First-principles data

Calculations on CdZnO2 (P-4m2) (+1.5% uniaxial strain along [100]) with HSEsol yield a calculated Eg^dir of 1.315 eV.
Calculations on hexagonal Ca₂MnSi₃ (P6/mmm) with GGA-PBE yield a mean atomic volume of 26.2 Å^3/atom.
With r²SCAN, we obtain for rhombohedral Cs₂CdSeSO₆ (R3m) a calculated band gap of 3.82 eV.
With r²SCAN, we obtain for monoclinic K₄MoCO₆ (C2) a mean atomic volume of 16.9 Å^3/atom.
Calculations on trigonal Sr₃Zr₂HfO₉ (P-3m1) with PW91 yield a directionally averaged hole effective mass (harmonic mean) of 1.268 m₀.
With GGA-PBEsol, we obtain for hexagonal TaNbC₂ (P-6m2) (at 3 GPa) a mean atomic volume of 10.9 Å^3/atom.
With GGA-PBEsol, we obtain for tetragonal In₂AsP (P-4m2) (-1.2% biaxial strain in the (001) plane) a lattice constant a of 4.179 Å, a unit cell dimension c of 6.057 Å, a volumetric mass density of 5.267 g/cc, a mean nearest-neighbour distance of 2.566 Å, a shortest In nearest-neighbour distance of 2.552 Å and a maximum distance from In to its first-shell neighbors of 2.610 Å.
Calculations on monoclinic BiSbGa₂Te₆ (Pm) with PBE+D3(BJ) yield a calculated band gap of 0.00 eV.